Calculated properties

## monoclinic InAsTe3 [C2/m]
HSE results
formation energy: -0.12 eV per atom

## triclinic CsTe4Se2 [P1]
r²SCAN+rVV10 results
formation energy: -0.33 eV per atom

## chalcopyrite ZnGeAs2 [I-42d]
HSE results
formation energy: -0.23 eV per atom
experiment: formation enthalpy -73.2 kJ/mol, or -0.19 eV/atom

## cubic WDySrNaO6 [F-43m]
r²SCAN+rVV10 results
formation energy: -2.96 eV per atom

## tetragonal Hg6Pr [P4/mmm]
r²SCAN results
formation energy: -0.26 eV per atom

## ScMn4Ga4Al4 [I4/mmm]
r²SCAN results
formation energy: -0.31 eV per atom

## luzonite-type In0.75Ga0.25As [P-43m]
r²SCAN+rVV10 results
formation energy: -0.36 eV per atom

## monoclinic In3PTe3 [Cc]
r²SCAN results
formation energy: -0.41 eV per atom